Formula, Case, Functional, Remark, E_ads (negative for stable adsorption) [eV]
CoCp2 adsorbed on bare monoclinic ZrO2(-111), "coverage 0.75 per nm², intact", rev-vdW-DF2//r2SCAN+rVV10, not checked against measurements, -0.90